Computed values

With DFT (r2SCAN), we obtain for the (100) face of michenerite (BiPdTe) a vacuum work function of 4.5 eV.
Calculations on the (011) surface of Ga2V3O8 in Cmce with DFT (r2SCAN) yield a vacuum work function of 4.8 eV.